crystal, space group, functional, result
BaZnGa3, I-4m2, r2SCAN meta-GGA, mean Bader charge (Ba) 1.20 e; mean Bader charge (Zn) -0.14 e; mean Bader charge (Ga) -0.35 e
C16H16O3, P-1, r2SCAN+rVV10, mean Bader charge (C) 0.16 e; mean Bader charge (H) 0.06 e; mean Bader charge (O) -1.16 e
C10H10Br2Cl6N2Sn, P2_1/c, r2SCAN+rVV10, mean Bader charge (N) -1.34 e; mean Bader charge (H) 0.22 e; mean Bader charge (Sn) 2.15 e; mean Bader charge (C) 0.21 e; mean Bader charge (Br) 0.06 e; mean Bader charge (Cl) -0.64 e
ZrRu3Ga2, P-3m1, r2SCAN meta-GGA, mean Bader charge (Zr) 1.63 e; mean Bader charge (Ru) -0.75 e; mean Bader charge (Ga) 0.31 e
TaVWMo, F-43m, r2SCAN meta-GGA, mean Bader charge (Ta) 0.42 e; mean Bader charge (V) 0.63 e; mean Bader charge (W) -0.65 e; mean Bader charge (Mo) -0.41 e
BaPt2Al, Pmmn, r2SCAN meta-GGA, mean Bader charge (Ba) 1.31 e; mean Bader charge (Pt) -1.62 e; mean Bader charge (Al) 1.92 e
BaAgAl2, Cmcm, r2SCAN meta-GGA, mean Bader charge (Ba) 1.19 e; mean Bader charge (Ag) -2.08 e; mean Bader charge (Al) 0.44 e
CaPd5Au2, I4/mmm, r2SCAN meta-GGA, mean Bader charge (Ca) 1.34 e; mean Bader charge (Pd) -0.13 e; mean Bader charge (Au) -0.35 e
Ba8IrAgAu2, P2/m, r2SCAN meta-GGA, mean Bader charge (Ba) 0.91 e; mean Bader charge (Ir) -2.23 e; mean Bader charge (Ag) -1.57 e; mean Bader charge (Au) -1.75 e
Ca6Mg5Al2Si11O36, P1, r2SCAN meta-GGA, mean Bader charge (Ca) 1.63 e; mean Bader charge (Mg) 1.77 e; mean Bader charge (Al) 2.58 e; mean Bader charge (Si) 3.32 e; mean Bader charge (O) -1.68 e
Ba5Yb8Zn4O21, I4/m, r2SCAN meta-GGA, mean Bader charge (Ba) 1.53 e; mean Bader charge (Yb) 2.10 e; mean Bader charge (Zn) 1.24 e; mean Bader charge (O) -1.40 e
Sr2RhGe2, C2/m, r2SCAN meta-GGA, mean Bader charge (Sr) 1.31 e; mean Bader charge (Rh) -0.89 e; mean Bader charge (Ge) -0.87 e